Calculated properties

At the DFT (LDA) level, the (110) surface plane of Zr (Fm-3m) (14.2 Å film) shows a density of states within about 0.2 eV of the Fermi level of 1.603 states/eV per atom.
At the DD-RSH-CAM level, Bi substituting for Te in CaYCuSTe2 (Cmcm) (1 in 12) (remark: doubtful) shows a net spin moment of the cell of 1 μB.
According to WC, the (100) surface plane of HPN2 (P212121) (7.0 Å film) has an ionization potential of 5.78 eV.
According to PET-OMat-S+D3(BJ) (machine-learned potential), W3S5Te (Cm) has a formation energy of -0.80 eV/atom.
According to DFT-HSE06, the (100) surface plane of La3Al2Sn2 (Immm) (8.8 Å film) (remark: doubtful: it includes the strain energy of another functional's geometry) has a surface energy of 1.05 J/m2.
According to DFT-HSE06, the (100) surface plane of Rh2Pt (Pnma) (10.8 Å film) (remark: doubtful: it includes the strain energy of another functional's geometry) has a surface energy of 2.32 J/m2.
At the DFT-HSE06 level, the (100) surface plane of Mg4LaIr2 (P42/mnm) (12.6 Å film) shows a density of states within about 0.2 eV of the Fermi level of 0.340 states/eV per atom.
According to PBEsol+DMFT, Mn2BiTe (P-6m2) has a largest lasting moment of a d shell in the paramagnet of 3.394 μB and a largest instantaneous moment of a d shell of 3.556 μB.
According to DFT-r2SCAN, a Pt atom occupying a Ni lattice site (site 1 of 2) in Hf3Co2Ni4Si6 (C2/m) (1 in 12) has a density of states within about 0.4 eV of the Fermi level of 0.394 states/eV per atom, a spin polarisation near the Fermi level of -5.71 %, a net spin moment of the cell of 9.244 μB and a largest spin moment on one atom of 1.039 μB.
At the DD-RSH-CAM level, a Ga atom occupying a W lattice site in ZnWO4 (P2/c) (1 in 4) (remark: doubtful) shows a computed widest gap near the Fermi level of 2.310 eV.
According to DFT-HSE06, ZrTiNb2N4 (P3m1) has a computed band gap of 0.00 eV.
According to DFT-r2SCAN, a K atom occupying a Rb lattice site in RbBi2 (Fd-3m) (12.5% K) (remark: doubtful: the k-mesh, or the interpolation on it, may be too coarse) has a density of states within about 0.4 eV of the Fermi level of 0.282 states/eV per atom.
According to PET-MAD-S 1.6 (machine-learned potential), half-Heusler TiRhSb has a longitudinal speed of sound in a polycrystal of 5.362 km/s, a transverse speed of sound in a polycrystal of 2.844 km/s and an elastic Debye temperature of 355.1 K.
According to WC, neutral interstitial P in RbGaP (C2/m) (36-atom cell, from the pure elements) (remark: doubtful: it includes the strain energy of another functional's geometry) has a formation energy of 1.30 eV.
According to PBEsol+D3, the (100) surface of BaMgO2 (P4/nmm) (7.8 Å film) has an electron affinity of 1.36 eV.
According to r²SCAN+rVV10, a Mn atom occupying a Cr lattice site in HfNbCr4 (F-43m) (1 in 16) has a substitution energy of -0.11 eV.
According to TM, a neutral Ta vacancy in Ti3Ta2Ge3 (P63/mcm) (32-atom cell) has a density of states within about 0.4 eV of the Fermi level of 0.698 states/eV per atom.
At the DFT-r2SCAN level, Zr3CN2 (P-6m2) shows a lattice constant a of 3.220 Å and a lattice constant c of 16.59 Å.
At the PET-OMat-S (machine-learned potential) level, Mn3Fe3Ni4 (P4/mmm) shows a lowest optical phonon at the zone centre (negative if imaginary) of 69.89 cm⁻¹.
According to r²SCAN+rVV10, a neutral S vacancy (site 4 of 4) in TaMo2SnS8 (P-6m2) (36-atom cell, from the pure elements) has a formation energy of 3.01 eV.
At the DFT-PBEsol level, the (0001) surface plane of Pd3AuSn2Sb6 (R-3) (11.3 Å film) shows a computed band gap of 0.00 eV.
According to HSEsol, the (11-20) surface plane of Sc2ZrN2 (R-3m) (9.6 Å film) has a work function of 3.03 eV.
At the HSEsol level, a neutral Ag vacancy (next to 4 Ag and 8 Pt) in Pt5Ag3 (Cmmm) (32-atom cell) shows a density of states within about 0.4 eV of the Fermi level of 0.599 states/eV per atom.
At the DFT-r2SCAN level, Pt8Ag (I4/mmm) shows a lattice constant a of 10.17 Å and a lattice constant c of 2.722 Å.
According to DFT-PBEsol, a Zn atom occupying an In lattice site in InAuZrTe3 (P-1) (1 in 6) (remark: doubtful: a label or description may not fit the structure that was computed) has a mean distance from the doped site to its 7 nearest neighbours of 3.199 Å.
At the DFT-r2SCAN level, neutral antisite Cd on the S sublattice in CdHg2STe2 (C2) (24-atom cell) shows a computed widest gap near the Fermi level of 0.717 eV and a computed gap between filled and empty levels of 0.717 eV.
According to optB88-vdW, the (110) surface plane of CsAuC2 (P4/mmm) (13.4 Å film) has an electron affinity of 2.92 eV.
At the BLYP level, an Ag atom occupying a Mg lattice site in Mg4Bi3 (I-43d) (12.5% Ag) shows a density of states within about 0.4 eV of the Fermi level of 0.521 states/eV per atom.
At the r²SCAN+D4+SOC level, Rb3K2CuP2 (R-3m) shows a volume of 30.5 Å³/atom.
According to r²SCAN+D4, As substituting for Te (site 1 of 3) in MgCd5Te6 (P-4m2) (1 in 12) (remark: doubtful) has a net spin moment of the cell of 0.407 μB and a largest spin moment on one atom of 0.131 μB.
At the vdW-DF2 level, a Cr atom occupying a W lattice site in hexagonal WC (1 in 18) shows a density of states within about 0.4 eV of the Fermi level of 0.176 states/eV per atom.
According to DFT-HSE06, the (001) surface plane of SnZnO2 (P-1) (13.3 Å film) has an electron affinity of 3.38 eV.